At the rigid-ion Morse (force field) level, Zr₂BaSrO₆ (I-42m) shows a volume of 14.5 Å³/atom.